Ta(HF)(NH)F3(ads) → Ta(NH)F3(ads) + HF(ads) on ε-TaN(10-11) (N termination) | harmonic transition-state theory on optB88-vdW//rev-vdW-DF2 (remark: the same calculation in rev-vdW-DF2 missed its lab check on barriers; a reactant or product has no intact minimum) | log10 of the forward rate constant in s⁻¹ (200 °C) 5.3 | log10 of the forward rate constant in s⁻¹ (300 °C) 6.6 | log10 of the forward rate constant in s⁻¹ (400 °C) 7.6
reaction Rh(acac)3* → Rh(CH3C(O)CHC(CH2)O)(acac)2* + H* on Rh(111) precovered with 5.1 H per nm², 1.57 nm² cell, acac: acetylacetonate | harmonic transition-state theory on optB88-vdW//rev-vdW-DF2 (remark: the same calculation in rev-vdW-DF2 missed its lab check on clean surfaces' barriers; may be too fast, as any rise to the separated fragments isn't counted) | log10 of the forward rate constant in s⁻¹ (200 °C) 8.0 | log10 of the forward rate constant in s⁻¹ (300 °C) 8.8 | log10 of the forward rate constant in s⁻¹ (400 °C) 9.4
c-[CCHCH(O)CH2CH2CH]* + O* → c-[CCCH2CH2CH(O)CH]* + OH* on Ru(0001) | harmonic transition-state theory on optB88-vdW//rev-vdW-DF2 (remark: the same calculation in rev-vdW-DF2 missed its lab check on barriers) | log10 of the forward rate constant in s⁻¹ (200 °C, per site at unit coverages) -1.7 | log10 of the forward rate constant in s⁻¹ (300 °C, per site at unit coverages) 0.9 | log10 of the forward rate constant in s⁻¹ (400 °C, per site at unit coverages) 2.8 | log10 of the backward rate constant in s⁻¹ (300 °C, per site at unit coverages) 5.5
*CH3CH(CH2)CH3 → *CH3CH(CH2)CH2 + *H on the Al/Ir-terminated IrAl(110) facet | harmonic transition-state theory on RPBE//rev-vdW-DF2 | log10 of the forward rate constant in s⁻¹ (200 °C) 6.7 | log10 of the forward rate constant in s⁻¹ (300 °C) 7.6 | log10 of the forward rate constant in s⁻¹ (400 °C) 8.3 | log10 of the backward rate constant in s⁻¹ (300 °C, per site at unit coverages) 6.1